DFT results

formula	symmetry	method	remark	mixing enthalpy with respect to R3m Cu3TaS3Te and R3m Cu3TaSe3Te [meV atom⁻¹]
monoclinic Cu3TaSe2STe	#8	r2SCAN+D3(BJ)	doubtful: it includes the strain energy of another functional's geometry	-0.520